r2SCAN meta-GGA gives a ThGe(10-12) slab [No. 194] (remark: perhaps lowered by a distortion) a surface energy per unit area of 1.6 J/m^2. r²SCAN+rVV10 predicts that NaLi7Zn4Ge4Se8S8 [No. 1] has a computed VBM–CBM gap of 2.3 eV.